Relaxed structures from a DFT study of these cases:
- an N vacancy with added 2 H near the interface of Al2O3 on GaN(0001)
- an N vacancy near the interface of Al2O3 on GaN(0001)

They can include metastable forms and reference structures, such as a clean host or a free molecule. Learned potentials proposed many of the starting structures, and made any amorphous part.

A periodic cell (Al52Ga75H6N74O79, charge -2, net moment 1 μB), relaxed in r2SCAN:
286
Lattice="11.4785 0 0 -0.4415 11.47 0 -0.3313 -0.3754 23.6772" pbc="T T T"
N 8.749 2.457 0.077
N 2.501 4.042 0.081
N 10.846 4.87 0.142
N 0.82 10.126 0.051
N 6.546 0.19 0.223
N 0.329 1.738 0.189
N 4.867 6.248 0.2
N 7.007 8.597 0.184
N 3.923 9.374 0.2
N 1.728 7.083 0.259
N 10.108 7.9 0.315
N 9.179 10.923 0.275
Ga 7.31 3.689 0.567
Ga 5.147 1.482 0.666
Ga 2.158 2.225 0.697
Ga 4.312 4.49 0.744
Ga 8.311 0.743 0.838
Ga 10.454 3.065 0.765
Ga 1.175 5.283 0.795
Ga 6.767 6.769 0.845
Ga 3.558 7.552 0.808
Ga 5.697 9.838 0.821
Ga 2.566 10.639 0.76
Ga 10.982 11.377 0.796
Ga 9.392 6.147 0.89
Ga 0.395 8.39 0.858
Ga 8.721 9.128 0.892
N 7.405 3.78 2.599
N 5.195 1.467 2.657
N 2.119 2.225 2.669
N 10.507 3.007 2.716
N 4.312 4.512 2.712
N 1.233 5.289 2.739
N 2.559 10.647 2.72
N 10.967 11.405 2.74
N 8.296 0.724 2.768
N 9.646 6.064 2.84
N 6.529 6.835 2.821
N 3.454 7.581 2.753
N 0.381 8.364 2.789
N 8.744 9.126 2.822
N 5.663 9.885 2.765
Ga 3.443 0.964 3.343
Ga 8.726 2.525 3.347
Ga 5.655 3.248 3.308
Ga 6.516 0.212 3.364
Ga 0.358 1.729 3.355
Ga 2.556 4.001 3.353
Ga 10.955 4.781 3.399
Ga 7.853 5.538 3.37
Ga 4.772 6.294 3.369
Ga 1.693 7.066 3.394
Ga 10.084 7.848 3.423
Ga 6.973 8.609 3.429
Ga 3.888 9.374 3.371
Ga 0.813 10.146 3.411
Ga 9.191 10.919 3.402
N 6.527 0.202 5.318
N 3.435 0.956 5.304
N 0.354 1.713 5.316
N 8.743 2.494 5.313
N 5.659 3.243 5.279
N 2.549 4 5.317
N 7.857 5.528 5.331
N 4.763 6.303 5.329
N 1.674 7.059 5.346
N 3.879 9.372 5.328
N 10.957 4.763 5.356
N 10.075 7.838 5.371
N 6.98 8.617 5.374
N 0.795 10.128 5.355
N 9.193 10.907 5.352
Ga 5.198 1.47 5.945
Ga 4.325 4.512 5.925
Ga -0.08 -0.062 5.995
Ga 8.295 0.706 5.963
Ga 2.112 2.219 5.971
Ga 10.512 2.98 5.977
Ga 7.413 3.754 5.959
Ga 1.237 5.276 5.992
Ga 9.621 6.042 5.968
Ga 6.538 6.814 5.951
Ga 3.441 7.582 5.958
Ga 0.36 8.34 5.997
Ga 8.756 9.119 5.993
Ga 5.643 9.892 5.969
Ga 2.558 10.647 5.975
N 8.295 0.682 7.922
N 5.182 1.463 7.897
N 2.102 2.209 7.936
N 10.52 2.961 7.942
N 7.417 3.748 7.913
N 4.323 4.518 7.875
N 9.614 6.032 7.925
N 6.548 6.828 7.903
N 3.432 7.584 7.909
N 8.771 9.106 7.943
N 5.637 9.898 7.919
N 2.541 10.638 7.927
N -0.071 -0.085 7.952
N 1.225 5.27 7.966
N 0.356 8.322 7.952
Ga 8.742 2.462 8.548
Ga 5.639 3.241 8.514
Ga 2.579 3.987 8.541
Ga 4.775 6.31 8.489
Ga 6.982 8.629 8.524
Ga 3.87 9.371 8.544
Ga 6.515 0.217 8.569
Ga 3.43 0.94 8.579
Ga 0.352 1.68 8.625
Ga 10.912 4.757 8.581
Ga 7.848 5.54 8.561
Ga 1.685 7.064 8.583
Ga 10.073 7.798 8.59
Ga 0.795 10.094 8.612
Ga 9.198 10.894 8.586
N 5.634 3.252 10.447
N 4.785 6.326 10.415
N 6.484 0.26 10.526
N 3.404 0.924 10.539
N 8.745 2.456 10.489
N 2.61 3.976 10.505
N 7.817 5.537 10.53
N 10.072 7.756 10.548
N 6.989 8.674 10.46
N 3.861 9.374 10.485
N 9.217 10.892 10.537
N 0.346 1.634 10.623
N 10.881 4.746 10.563
N 1.704 7.03 10.571
N 0.802 10.02 10.577
Ga 1.231 5.214 11.003
Ga 10.483 2.93 11.144
Ga 7.397 3.723 11.055
Ga 4.383 4.565 11.072
Ga 6.513 6.875 11.073
Ga 3.494 7.589 11.096
Ga 8.776 9.112 11.095
Ga 5.632 9.929 11.078
Ga 8.283 0.675 11.185
Ga 5.134 1.527 11.19
Ga 2.123 2.212 11.182
Ga 2.54 10.606 11.195
Ga 9.54 6.021 11.28
Ga 0.344 8.237 11.255
Ga -0.506 11.272 11.299
H 8.315 0.625 12.72
O 1.125 5.009 12.838
O 6.58 7.386 12.842
O 7.319 3.346 12.88
O 4.808 4.797 12.91
O 3.883 7.505 12.902
O 9.072 8.956 12.928
O 5.323 9.998 12.895
O 4.73 1.971 12.975
O 1.845 2.425 13.022
O 10.413 2.983 13.092
O 9.026 6.123 13.145
O -0.251 10.692 13.096
O 2.553 10.796 13.074
O 0.224 7.835 13.168
Al 8.139 7.665 13.664
Al 5.618 3.322 13.751
Al 0.544 3.561 13.785
Al 5.293 8.384 13.818
Al 8.741 2.883 13.882
Al 4.038 6.059 13.926
Al 0.848 6.361 13.934
Al 4.14 10.891 13.966
Al 10.574 9.18 14.068
Al 1.143 11.109 14.288
Al 2.923 2.363 14.453
O 8.677 1.318 14.763
O -0.274 5.214 14.828
O 2.433 6.191 14.763
Al 9.344 5.723 14.919
O 6.969 8.613 14.861
O 5.574 0.454 15.001
O 4.135 3.623 14.969
O 4.25 9.414 14.995
O 5.084 6.857 15.074
O 9.653 7.619 15.099
O 3.102 0.688 15.155
O 0.452 0.759 15.176
O 6.656 2.949 15.231
O 8.967 4.009 15.171
O 0.728 9.601 15.221
O 9.455 10.235 15.214
O 1.414 3.109 15.333
Al 10.175 0.487 15.363
Al 7.05 1.156 15.606
O 7.523 5.927 15.669
Al 7.976 9.625 15.942
Al 6.505 7.311 16.143
Al 7.452 4.201 16.292
Al 4.535 0.814 16.488
Al 2.428 6.479 16.513
Al 0.657 1.98 16.612
Al -0.14 5.066 16.63
O 7.275 11.075 16.566
Al 4.331 3.943 16.709
Al 4.083 9.143 16.688
O 10.361 1.437 16.827
O 2.599 8.201 16.847
O 9.738 5.815 16.922
O 0.743 6.517 16.894
Al 0.985 9.077 16.88
Al 9.636 7.606 17.016
O 7.983 8.26 17.08
O 6.164 1.404 17.224
O 3.787 2.327 17.188
O 5.909 4.476 17.354
O 3.204 5.174 17.393
O 5.345 8.049 17.37
O 10.767 8.916 17.406
O 0.02 3.552 17.491
O 4 10.747 17.462
O 8.53 3.796 17.749
Al 9.581 2.439 18.016
Al 7.16 0.321 18.099
O 1.538 1.393 18.102
O 1.556 9.85 18.453
Al 9.074 5.364 18.64
O 8.513 1.169 18.742
Al 3.219 2.275 18.87
O 9.718 7.217 18.953
Al 5.07 7.661 19.095
Al 10.278 9.3 19.094
Al 1.538 -0.034 19.196
Al 5.825 4.575 19.2
O 2.113 3.674 19.35
O 5.932 10.728 19.268
O -0.63 11.023 19.27
Al 0.298 3.491 19.405
O 10.71 4.976 19.405
Al 2.935 5.306 19.411
O 4.63 5.992 19.356
O 3.744 8.82 19.391
O 8.683 10.094 19.359
Al 4.103 10.649 19.372
O 10.583 2.188 19.492
O 4.734 3.149 19.534
O 1.694 6.638 19.459
O 3.377 0.58 19.572
O 7.511 5.243 19.564
Al 1.947 8.448 19.65
Al 9.866 0.488 19.682
Al -0.176 6.668 19.798
O 6.536 7.99 19.944
Al 7.132 9.596 19.898
O 0.117 8.494 20.037
O 1.554 -0.25 21.127
O 5.769 4.568 21.218
O 6.707 1.967 21.304
O 0.529 3.668 21.324
O 3.137 5.134 21.321
O 3.961 10.642 21.322
O 9.309 0.612 21.398
Al 5.202 2.837 21.441
Al 7.558 5.142 21.396
O 3.373 2.275 21.543
O 8.972 3.862 21.465
O 2.025 8.698 21.463
O 10.905 6.328 21.554
Al 3.141 0.465 21.68
O 8.247 6.851 21.668
O 4.755 7.688 21.68
O 10.089 9.29 21.746
O 7.29 9.636 21.652
Al 0.484 9.633 21.788
Al 8.324 2.14 21.861
Al 2.249 3.679 21.871
Al 10.583 4.555 21.938
Al 6.668 7.88 21.934
Al 4.669 5.887 21.989
Al 3.657 9.021 22.024
Al 8.767 10.454 22.137
Al 9.758 7.533 22.17
H 6.366 6.243 22.386
H -0.026 1.338 22.845
H 6.249 -0.214 22.879
H 1.38 6.737 22.915
H 7.291 4.357 23.007
N 3.08 0.519 23.65
N 5.207 2.845 23.61

A periodic cell (Al52Ga75H6N74O79, charge +2, net moment 1 μB), relaxed in r2SCAN:
286
Lattice="11.4785 0 0 -0.4415 11.47 0 -0.3313 -0.3754 23.6772" pbc="T T T"
N 0.785 10.082 0.033
N 8.751 2.473 0.122
N 2.576 3.991 0.072
N 11.014 4.743 0.095
N 0.359 1.672 0.196
N 4.669 6.276 0.177
N 1.653 7.064 0.244
N 6.948 8.543 0.173
N 3.904 9.381 0.179
N 6.547 0.181 0.259
N 10.005 7.773 0.318
N 9.15 10.879 0.296
N 5.735 3.253 0.383
H 7.3 5.582 0.354
Ga 2.174 2.191 0.73
Ga 2.538 10.639 0.745
Ga 5.165 1.421 0.822
Ga 10.516 2.989 0.786
Ga 4.301 4.504 0.835
Ga 1.267 5.232 0.802
Ga 3.424 7.61 0.829
Ga 0.318 8.356 0.844
Ga 10.966 11.328 0.814
Ga 8.31 0.725 0.885
Ga 7.557 3.79 0.926
Ga 9.698 5.926 0.914
Ga 6.383 6.846 0.889
Ga 8.676 9.068 0.923
Ga 5.658 9.842 0.852
N 2.125 2.208 2.687
N 10.516 2.975 2.732
N 1.239 5.263 2.74
N 2.543 10.634 2.706
N 10.957 11.378 2.748
N 8.294 0.709 2.802
N 5.19 1.439 2.753
N 7.437 3.76 2.825
N 4.315 4.502 2.764
N 9.643 6.031 2.83
N 6.516 6.81 2.801
N 3.432 7.575 2.761
N 0.353 8.339 2.769
N 8.722 9.098 2.832
N 5.65 9.867 2.778
Ga 6.524 0.183 3.426
Ga 3.424 0.933 3.393
Ga 0.366 1.695 3.382
Ga 5.644 3.225 3.403
Ga 2.549 3.978 3.4
Ga 10.969 4.74 3.437
Ga 4.741 6.29 3.424
Ga 1.668 7.05 3.41
Ga 10.071 7.832 3.438
Ga 3.867 9.369 3.395
Ga 0.802 10.118 3.415
Ga 9.187 10.892 3.427
Ga 8.768 2.477 3.452
Ga 7.86 5.547 3.45
Ga 6.956 8.598 3.46
N 3.425 0.937 5.332
N 0.352 1.693 5.329
N 5.649 3.229 5.338
N 2.543 3.985 5.341
N 1.663 7.044 5.347
N 3.869 9.363 5.336
N 6.527 0.184 5.354
N 8.752 2.468 5.379
N 10.951 4.747 5.37
N 7.853 5.535 5.371
N 4.756 6.297 5.351
N 10.065 7.818 5.37
N 6.967 8.6 5.382
N 0.788 10.107 5.35
N 9.186 10.886 5.363
Ga -0.084 -0.085 6.008
Ga 8.294 0.677 6.009
Ga 5.189 1.447 5.983
Ga 2.105 2.201 6
Ga 10.523 2.962 6.018
Ga 7.414 3.744 5.994
Ga 4.315 4.503 5.964
Ga 1.232 5.266 6.016
Ga 9.624 6.032 6.004
Ga 6.528 6.81 5.995
Ga 3.425 7.577 5.976
Ga 0.35 8.326 6.009
Ga 8.748 9.1 6.011
Ga 5.631 9.876 6
Ga 2.543 10.628 5.998
N 8.289 0.666 7.948
N 5.176 1.449 7.918
N 2.096 2.197 7.948
N 7.414 3.739 7.931
N 4.317 4.511 7.893
N 9.612 6.022 7.94
N 6.54 6.82 7.922
N 3.422 7.577 7.911
N 8.763 9.093 7.947
N 5.63 9.887 7.935
N 2.531 10.625 7.935
N -0.079 -0.1 7.953
N 10.522 2.952 7.961
N 1.22 5.262 7.972
N 0.349 8.312 7.95
Ga 5.633 3.229 8.528
Ga 2.572 3.977 8.55
Ga 4.764 6.306 8.501
Ga 6.977 8.621 8.542
Ga 6.507 0.206 8.595
Ga 3.424 0.926 8.59
Ga 0.347 1.66 8.633
Ga 8.74 2.45 8.561
Ga 10.91 4.749 8.596
Ga 7.843 5.532 8.574
Ga 1.678 7.058 8.591
Ga 10.068 7.792 8.6
Ga 3.861 9.361 8.557
Ga 0.786 10.082 8.62
Ga 9.194 10.879 8.602
N 4.775 6.325 10.413
N 6.473 0.259 10.546
N 3.394 0.915 10.538
N 8.743 2.451 10.491
N 5.625 3.243 10.454
N 2.603 3.97 10.5
N 7.812 5.533 10.528
N 10.069 7.758 10.544
N 6.985 8.666 10.467
N 3.852 9.369 10.488
N 9.209 10.887 10.542
N 0.336 1.623 10.612
N 10.883 4.743 10.564
N 1.698 7.028 10.565
N 0.793 10.017 10.574
Ga 7.394 3.719 11.04
Ga 1.233 5.214 10.998
Ga 10.483 2.924 11.131
Ga 4.375 4.564 11.059
Ga 6.503 6.864 11.073
Ga 3.486 7.585 11.098
Ga 8.769 9.108 11.101
Ga 5.627 9.919 11.075
Ga 8.278 0.672 11.194
Ga 5.113 1.525 11.194
Ga 2.109 2.204 11.16
Ga 0.34 8.237 11.248
Ga 2.53 10.598 11.191
Ga 9.54 6.023 11.26
Ga -0.516 11.265 11.3
H 8.332 0.631 12.728
O 1.167 5.01 12.831
O 6.565 7.371 12.839
O 7.32 3.334 12.858
O 4.838 4.821 12.878
O 3.868 7.495 12.901
O 9.062 8.955 12.928
O 5.318 9.982 12.886
O 4.655 2.015 12.982
O 1.819 2.405 12.992
O 10.429 2.988 13.066
O 9.044 6.142 13.109
O 0.239 7.847 13.149
O -0.257 10.687 13.092
O 2.546 10.803 13.064
Al 8.121 7.659 13.647
Al 5.622 3.35 13.707
Al 8.763 2.875 13.836
Al 0.562 3.557 13.759
Al 5.281 8.371 13.8
Al 4.039 6.045 13.918
Al 0.875 6.376 13.903
Al 4.134 10.863 13.94
Al 10.567 9.174 14.056
Al 2.979 2.345 14.342
Al 1.134 11.115 14.274
O 8.677 1.333 14.754
O -0.257 5.24 14.795
O 2.437 6.209 14.769
O 6.963 8.622 14.846
O 4.104 3.672 14.902
Al 9.389 5.743 14.853
O 5.569 0.449 14.957
O 4.229 9.403 14.976
O 3.095 0.702 15.142
O 8.995 4.022 15.115
O 5.08 6.85 15.075
O 9.708 7.632 15.081
O 0.431 0.765 15.155
O 6.643 2.963 15.19
O 0.738 9.62 15.235
O 9.453 10.229 15.221
O 1.413 3.118 15.315
Al 10.159 0.48 15.351
Al 7.039 1.171 15.556
O 7.581 5.975 15.576
Al 7.961 9.636 15.925
Al 6.515 7.315 16.099
Al 7.489 4.236 16.162
Al 4.525 0.814 16.427
Al 2.426 6.503 16.505
O 7.259 11.088 16.547
Al 0.63 1.976 16.55
Al 4.299 3.97 16.613
Al -0.112 5.05 16.578
Al 4.077 9.155 16.659
O 10.346 1.42 16.833
O 9.771 5.829 16.905
O 0.763 6.478 16.937
O 2.596 8.217 16.895
Al 0.994 9.125 16.892
Al 9.661 7.629 16.956
O 3.792 2.354 17.133
O 5.898 4.617 17.124
O 8.001 8.261 17.063
O 6.138 1.431 17.178
O 5.36 8.085 17.349
O 3.219 5.193 17.401
O 10.789 8.914 17.447
O 3.969 10.761 17.449
O 0.003 3.548 17.485
O 8.499 3.816 17.697
Al 7.136 0.355 18.05
Al 9.548 2.445 17.987
O 1.51 1.357 18.074
O 1.562 9.868 18.502
Al 9.106 5.377 18.551
Al 3.045 2.223 18.692
O 8.465 1.2 18.754
Al 5.849 4.775 18.86
O 9.698 7.209 18.983
Al 5.081 7.728 19.055
Al 10.252 9.296 19.117
Al 1.506 -0.043 19.245
O 2.115 3.642 19.312
Al 2.936 5.298 19.324
O 4.657 6.055 19.349
Al 4.072 10.676 19.338
O 5.897 10.8 19.254
O 4.828 3.403 19.366
Al 0.279 3.483 19.368
O 10.666 4.947 19.45
O 3.75 8.832 19.445
O 8.665 10.126 19.379
O -0.651 11.024 19.36
O 10.542 2.203 19.493
O 7.475 5.282 19.462
O 1.673 6.621 19.484
O 3.386 0.663 19.59
Al 9.825 0.508 19.687
Al 1.942 8.434 19.651
Al -0.206 6.665 19.808
Al 7.095 9.691 19.889
O 6.512 8.078 19.964
O 0.103 8.504 20.09
Al 5.193 3.009 21.013
O 1.607 -0.258 21.16
O 3.113 5.091 21.244
Al 7.572 5.135 21.219
O 0.553 3.639 21.298
O 3.984 10.642 21.311
O 9.237 0.639 21.42
O 6.614 2.128 21.41
O 10.749 6.305 21.548
O 2.037 8.654 21.47
O 3.569 2.353 21.565
O 8.859 3.911 21.576
O 5.843 4.734 21.568
Al 3.217 0.491 21.682
O 7.223 9.727 21.665
O 7.952 6.779 21.806
O 4.819 7.623 21.752
O 9.983 9.213 21.764
Al 0.472 9.585 21.765
Al 8.27 2.141 21.924
Al 2.27 3.643 21.859
Al 10.594 4.516 21.897
Al 6.606 8.041 21.914
Al 4.485 5.881 22.004
Al 3.663 9.014 21.996
Al 9.589 7.475 22.171
Al 8.745 10.464 22.154
H 6.212 -0.211 22.915
H 0.014 1.279 22.851
H 1.325 6.725 22.902
H 5.6 2.762 23.072
N 3.132 0.542 23.662

A periodic cell (Al52Ga75H6N74O79, charge +3), relaxed in r2SCAN:
286
Lattice="11.4785 0 0 -0.4415 11.47 0 -0.3313 -0.3754 23.6772" pbc="T T T"
N 0.788 10.1 0.021
N 8.722 2.5 0.129
N 2.553 3.997 0.076
N 10.921 4.788 0.066
N 0.339 1.696 0.183
N 4.766 6.242 0.174
N 1.682 7.059 0.229
N 6.976 8.521 0.167
N 3.914 9.37 0.171
N 6.545 0.171 0.255
N 10.029 7.841 0.295
N 9.146 10.894 0.295
N 5.671 3.217 0.367
H 7.76 5.433 0.51
Ga 2.161 2.188 0.725
Ga 2.541 10.632 0.736
Ga 5.135 1.381 0.825
Ga 10.495 3.007 0.776
Ga 4.275 4.495 0.839
Ga 1.238 5.234 0.777
Ga 3.462 7.592 0.815
Ga 0.364 8.387 0.829
Ga 5.663 9.832 0.843
Ga 10.966 11.345 0.803
Ga 8.305 0.727 0.885
Ga 7.441 3.669 0.939
Ga 9.828 6.076 0.932
Ga 6.42 6.865 0.915
Ga 8.685 9.1 0.924
N 2.122 2.205 2.682
N 10.509 2.979 2.72
N 1.226 5.264 2.719
N 3.444 7.564 2.745
N 2.546 10.627 2.698
N 10.959 11.381 2.738
N 8.292 0.705 2.799
N 5.187 1.427 2.754
N 7.428 3.742 2.82
N 4.31 4.496 2.763
N 9.627 6.025 2.797
N 6.53 6.791 2.797
N 0.357 8.336 2.756
N 8.726 9.098 2.829
N 5.657 9.856 2.769
Ga 6.523 0.175 3.427
Ga 3.418 0.927 3.395
Ga 0.365 1.697 3.377
Ga 5.627 3.211 3.417
Ga 2.539 3.977 3.394
Ga 10.969 4.733 3.434
Ga 4.739 6.279 3.425
Ga 1.674 7.047 3.399
Ga 10.076 7.841 3.44
Ga 3.869 9.364 3.389
Ga 0.804 10.12 3.412
Ga 9.193 10.896 3.427
Ga 8.771 2.466 3.456
Ga 7.858 5.526 3.451
Ga 6.966 8.598 3.462
N 3.426 0.941 5.332
N 0.354 1.7 5.323
N 5.649 3.23 5.342
N 2.542 3.991 5.334
N 4.763 6.299 5.344
N 1.669 7.047 5.335
N 3.872 9.364 5.327
N 0.791 10.112 5.345
N 6.529 0.184 5.352
N 8.757 2.471 5.376
N 10.953 4.754 5.359
N 7.861 5.533 5.361
N 10.072 7.818 5.36
N 6.973 8.599 5.376
N 9.193 10.889 5.358
Ga -0.078 -0.078 6.009
Ga 8.299 0.678 6.006
Ga 5.19 1.446 5.988
Ga 2.106 2.208 6
Ga 10.528 2.967 6.02
Ga 7.418 3.743 5.994
Ga 4.314 4.506 5.965
Ga 1.236 5.272 6.015
Ga 9.63 6.036 6.004
Ga 6.534 6.81 5.992
Ga 3.43 7.58 5.974
Ga 0.359 8.331 6.006
Ga 8.755 9.104 6.008
Ga 5.634 9.875 5.995
Ga 2.547 10.631 5.998
N 8.298 0.674 7.94
N 5.183 1.457 7.923
N 2.102 2.211 7.948
N 7.424 3.749 7.925
N 4.32 4.521 7.892
N 9.621 6.033 7.932
N 6.547 6.827 7.913
N 3.429 7.586 7.907
N 0.357 8.325 7.945
N 8.774 9.103 7.939
N 5.636 9.889 7.926
N 2.539 10.638 7.936
N -0.068 -0.084 7.953
N 10.532 2.964 7.961
N 1.228 5.272 7.969
Ga 5.643 3.246 8.52
Ga 4.772 6.317 8.501
Ga 6.987 8.628 8.534
Ga 6.519 0.206 8.58
Ga 3.424 0.941 8.592
Ga 0.357 1.675 8.64
Ga 8.749 2.458 8.555
Ga 2.578 3.989 8.557
Ga 10.918 4.764 8.598
Ga 7.854 5.544 8.567
Ga 1.684 7.069 8.589
Ga 10.077 7.803 8.598
Ga 3.868 9.37 8.556
Ga 0.793 10.096 8.621
Ga 9.205 10.891 8.599
N 5.644 3.267 10.447
N 4.787 6.34 10.412
N 6.49 0.254 10.53
N 8.753 2.461 10.481
N 2.613 3.986 10.513
N 7.826 5.551 10.512
N 10.08 7.777 10.538
N 6.999 8.677 10.455
N 3.86 9.384 10.487
N 9.224 10.907 10.536
N 3.399 0.947 10.551
N 0.351 1.649 10.63
N 10.89 4.766 10.563
N 1.704 7.046 10.561
N 0.804 10.044 10.576
Ga 7.42 3.741 11.025
Ga 1.238 5.235 11.006
Ga 5.151 1.531 11.121
Ga 10.486 2.951 11.129
Ga 4.389 4.584 11.064
Ga 6.521 6.877 11.069
Ga 3.493 7.597 11.096
Ga 8.781 9.127 11.091
Ga 5.641 9.917 11.073
Ga 8.292 0.684 11.19
Ga 2.106 2.236 11.185
Ga 0.349 8.264 11.241
Ga 2.543 10.618 11.19
Ga 9.545 6.047 11.268
Ga -0.508 11.288 11.308
H 8.308 0.645 12.722
O 1.2 5.027 12.838
O 6.585 7.387 12.828
O 4.762 2.052 12.932
O 7.372 3.393 12.85
O 4.833 4.833 12.896
O 3.86 7.498 12.898
O 9.072 9.001 12.916
O 5.341 9.946 12.886
O 10.448 3.01 13.049
O 1.886 2.44 13.099
O 9.021 6.174 13.094
O 0.261 7.919 13.139
O -0.243 10.754 13.109
O 2.58 10.868 13.063
Al 8.141 7.698 13.645
Al 5.717 3.423 13.701
Al 8.797 2.897 13.849
Al 0.56 3.586 13.772
Al 5.307 8.335 13.803
Al 4.012 6.063 13.928
Al 0.88 6.429 13.877
Al 4.165 10.779 13.943
Al 10.57 9.221 14.049
Al 3.344 2.169 14.064
Al 1.138 11.198 14.3
O 8.691 1.339 14.737
O -0.321 5.448 14.723
O 2.423 6.217 14.794
O 5.549 0.448 14.925
O 4.121 3.574 14.893
Al 9.382 5.781 14.853
O 6.967 8.621 14.855
O 4.22 9.351 14.982
O 3.097 0.731 15.125
O 9.055 4.03 15.136
O 5.102 6.836 15.052
O 9.65 7.681 15.074
O 0.428 0.852 15.174
O 6.695 2.962 15.171
O 9.47 10.243 15.225
O 0.762 9.7 15.252
Al 10.156 0.491 15.36
Al 7.044 1.153 15.535
O 0.862 3.41 15.525
O 7.58 5.956 15.577
Al 7.986 9.619 15.937
Al 6.523 7.301 16.1
Al 7.528 4.224 16.183
Al 4.512 0.795 16.429
Al -0.086 4.802 16.426
O 7.261 11.082 16.531
Al 0.505 1.983 16.628
Al 4.31 3.913 16.603
Al 2.359 6.414 16.551
Al 4.029 9.092 16.663
O 10.286 1.324 16.904
O 9.782 5.789 16.897
O 2.518 8.159 16.91
Al 1.001 9.197 16.902
Al 9.668 7.579 16.953
O 6.124 1.411 17.148
O 5.905 4.578 17.103
O 0.77 6.157 17.078
O 8.007 8.246 17.082
O 3.772 2.32 17.152
O 5.335 8.047 17.343
O 3.273 5.152 17.412
O 10.819 8.858 17.438
O 3.936 10.725 17.422
O -0.235 3.473 17.67
O 8.474 3.784 17.726
Al 7.139 0.357 18.037
Al 9.578 2.449 18.05
O 1.466 1.364 18.096
Al 9.128 5.347 18.536
O 1.57 9.891 18.514
Al 3.006 2.218 18.695
O 8.439 1.199 18.792
Al 5.845 4.77 18.832
O 9.72 7.183 18.986
Al 5.075 7.711 19.053
Al 10.242 9.265 19.101
O 5.878 10.791 19.226
Al 1.475 -0.037 19.26
O 2.077 3.633 19.333
Al 2.932 5.276 19.319
Al 4.052 10.669 19.313
O 4.819 3.411 19.365
O 7.464 5.298 19.436
O 4.658 6.043 19.377
O 3.746 8.821 19.441
O 8.652 10.101 19.38
O -0.671 10.993 19.357
Al 0.233 3.443 19.453
O 1.689 6.615 19.522
O 3.372 0.662 19.589
O 10.514 2.144 19.621
O 10.59 4.904 19.641
Al 1.939 8.428 19.649
Al 9.796 0.472 19.703
Al -0.186 6.652 19.804
Al 7.073 9.691 19.88
O 6.504 8.072 19.965
O 0.105 8.504 20.084
Al 5.185 3.003 21.002
O 1.589 -0.242 21.162
Al 7.566 5.142 21.181
O 3.118 5.078 21.261
O 3.98 10.641 21.303
O 9.192 0.624 21.442
O 6.579 2.102 21.438
O 0.546 3.622 21.356
O 2.033 8.668 21.47
O 3.563 2.349 21.571
O 8.813 3.913 21.59
O 5.861 4.724 21.582
O 10.795 6.359 21.581
Al 3.212 0.49 21.661
Al 0.464 9.595 21.743
O 7.205 9.718 21.665
Al 10.558 4.554 21.795
O 7.966 6.773 21.807
O 4.821 7.617 21.762
O 9.979 9.238 21.757
Al 8.246 2.141 21.909
Al 2.266 3.636 21.86
Al 6.608 8.031 21.892
Al 4.506 5.87 21.975
Al 3.664 9.015 21.979
Al 9.599 7.505 22.139
Al 8.723 10.461 22.154
H -0.001 1.305 22.838
H 6.207 -0.211 22.91
H 1.338 6.727 22.886
H 5.534 2.711 23.057
N 3.116 0.533 23.655
